First-principles data

1. ordered Cd0.25Hg0.5Zn0.25Te [I-4]: r²SCAN computed Eg 0.40 eV